Formula	Symmetry	Method	Density of states within about 0.4 eV of the Fermi level [states/eV per atom]
Pt3SiGe	Cmcm	DFT (r2SCAN)	0.367